1. (10-10)-oriented Sc2Hf3N4 surface in P-3m1, No. 164, 11.0 Å slab: PBEsol electron work function 3.69 eV